{"formula": "surface step CH2C(C)CHO* + O* → CH2C(C)CO* + OH* on the (10-15) face of ruthenium", "xc": "harmonic transition-state theory on optB88-vdW//rev-vdW-DF2", "remark": "the same calculation in rev-vdW-DF2 missed its lab check on barriers", "common logarithm of the rate constant of the forward reaction in s⁻¹ per site, at 200 °C and unit coverages": -5.8, "common logarithm of the rate constant of the forward reaction in s⁻¹ per site, at 300 °C and unit coverages": -2.5, "common logarithm of the rate constant of the forward reaction in s⁻¹ per site, at 400 °C and unit coverages": -0.2, "log10 of the reverse rate coefficient in s⁻¹ per surface site at 300 °C, for unit coverages of the reacting species": 0.1}
{"formula": "the reaction CH3CCHC(CH2)O* → CH3CCHC(CH)O* + H* on Mo(321)", "xc": "harmonic transition-state theory on RPBE//rev-vdW-DF2", "log10 of the rate constant of the forward reaction in s⁻¹ at 200 °C": 2.6, "log10 of the rate constant of the forward reaction in s⁻¹ at 300 °C": 4.4, "log10 of the rate constant of the forward reaction in s⁻¹ at 400 °C": 5.7, "log10 of the reverse rate coefficient in s⁻¹ per surface site at 300 °C, for unit coverages of the reacting species": 2.4}
{"formula": "cyclo[C(CH)CHCHCHCH]* → cyclo[C(C)CHCHCHCH]* + H* on Rh(211)", "xc": "harmonic transition-state theory on rev-vdW-DF2", "remark": "this method missed its lab check on barriers", "log10 of the rate constant of the forward reaction in s⁻¹ at 200 °C": 11.8, "log10 of the rate constant of the forward reaction in s⁻¹ at 300 °C": 12.0, "log10 of the rate constant of the forward reaction in s⁻¹ at 400 °C": 12.2, "log10 of the reverse rate coefficient in s⁻¹ per surface site at 300 °C, for unit coverages of the reacting species": 7.6}